| Formula | Space group | Functional | Remark | Result | expt. |
|---|---|---|---|---|---|
| Pm-3m PdCu3(100) on R-3m NaN3(01-12) | - | r²SCAN+rVV10 | - | shortest interatomic distance across the interface 2.27 Å; interface dipole (ID) 1.76 eV | - |
| monolayer PdSe2 on Tl(0001) | - | r²SCAN+rVV10 | - | work per unit area to rigidly separate the interface 0.572 J/m2; vertical separation d_z at the interface 2.72 Å; contact work function 3.62 eV; vacuum level shift on adding the 2D layer 0.820 eV | - |
| ZnSbP | P41212 | DFT (r2SCAN) | - | heat of formation -0.12 eV atom⁻¹ | - |
| rhombohedral HfCa2GeO6 | R3, no. 146 | hybrid DFT (HSE06) | - | calculated VBM–CBM gap 5.73 eV | - |
| BaF2(111) (Fm-3m) on top of SnS2(0001) (P-3m1) | - | r²SCAN+rVV10 | - | ideal work of separation (W_sep) 0.222 J/m2; shortest interatomic distance across the interface 3.02 Å; interface dipole (ID) -0.0783 eV | - |
| Au(111) (Fm-3m)/ZnS(110) (F-43m), lattice match 2 | - | r²SCAN+rVV10 with HSE06 band edges | this method failed a lab check: a barrier's change between two metals on one substrate | Schottky barrier height for electrons 1.75 eV; Schottky barrier height for holes 1.65 eV | Au on ZnS: Schottky barrier for electrons 2 eV (300 K, n-type) |
| ZrO2(100) (P4_2/nmc) on top of GeO2(110) (P4_2/mnm), lattice match 2 | - | r²SCAN+rVV10 | - | ideal work of separation (W_sep) 1.50 J/m2; shortest interatomic distance across the interface 1.81 Å; interface dipole (ID) -2.83 eV | - |
| Gd on BP(110) | - | r²SCAN with HSE06 band edges | this method failed a lab check: a barrier's change between two contacts on one III–V crystal; this method failed a lab check: a barrier's change between two nitrides or other such compounds on Si or Ge; 4f levels left out | Schottky barrier height for electrons 1.46 eV; Schottky barrier height for holes 0.487 eV | - |
| film of ZnSe(110) (F-43m) on Li2S(110) (Fm-3m) | - | r²SCAN+rVV10 with HSE06 band edges | - | valence band offset E_v(ZnSe) − E_v(Li2S) 1.21 eV; conduction band offset E_c(ZnSe) − E_c(Li2S) -0.769 eV | - |
| film of PbTe(111) (Fm-3m) on La2O2S(0001) (P-3m1) | - | r²SCAN+rVV10 with HSE06 band edges | - | valence band offset E_v(PbTe) − E_v(La2O2S) 1.77 eV; conduction band offset E_c(PbTe) − E_c(La2O2S) -1.93 eV | - |
| monoclinic Re2Bi3O9 | C2/m, no. 12 | DFT (r2SCAN) | - | MCIA with cubic LaAlO3(001) (2% mismatch tolerance) 244 Å²; film strain for the best simple epitaxial match to the (001) surface of cubic LaAlO3 2.6 % | - |
| CaSe(100) (Fm-3m) on top of KAuO2(010) (Pmmm) | - | r²SCAN+rVV10 | - | ideal work of separation (W_sep) 0.204 J/m2; shortest interatomic distance across the interface 3.49 Å; interface dipole (ID) 0.645 eV | - |
| film of SrSnO3(001) (Pnma) on GaAs(110) (F-43m) | - | r²SCAN+rVV10 with HSE06 band edges | - | valence band offset E_v(SrSnO3) − E_v(GaAs) -3.58 eV; conduction band offset E_c(SrSnO3) − E_c(GaAs) -1.31 eV | - |
| film of ThO2(110) (Fm-3m) on Pr2O3(110) (Ia-3) | - | r²SCAN+rVV10 with HSE06 band edges | 4f levels left out | valence band offset E_v(ThO2) − E_v(Pr2O3) 0.0301 eV; conduction band offset E_c(ThO2) − E_c(Pr2O3) 1.02 eV | - |
| diamond-cubic germanium | - | hybrid DFT (HSE06) | - | calculated direct gap E_g^dir 0.77 eV; calculated band gap including spin-orbit coupling 0.66 eV | - |
| orthorhombic V3CAs | Cmcm, no. 63 | DFT (r2SCAN) | - | total magnetic moment per atom 0.00 μB/atom | - |